crystal & space group & method & formation energy [eV per atom] \\
\hline
OsY$_{2}$LiO$_{6}$ & #14 & r2SCAN meta-GGA & -2.7 \\
VNaRbI$_{6}$ & #149 & r2SCAN+U+rVV10 & -0.8 \\
AlBa$_{2}$Se$_{4}$ & #11 & r2SCAN+rVV10 & -1.8 \\
RhSmGe & #62 & r2SCAN meta-GGA & -1.0 \\
UNiRbS$_{3}$ & #63 & r2SCAN meta-GGA & -1.5 \\
Mg2PtAu4 & I4/mmm & r2SCAN meta-GGA & -0.5 \\
GaPd$_{2}$RhSc$_{4}$ & #166 & r2SCAN meta-GGA & -0.9 \\
WEuBaKO$_{6}$ & #216 & r2SCAN meta-GGA & -2.8 \\
ReCsBr$_{6}$ & #15 & r2SCAN+rVV10 & -0.8 \\
Zr$_{2}$MgN & #160 & r2SCAN meta-GGA & -1.0 \\
RhNi$_{2}$MgC & #123 & r2SCAN meta-GGA & -0.2 \\
Au5Zn3 & Immm & r2SCAN meta-GGA & -0.2 \\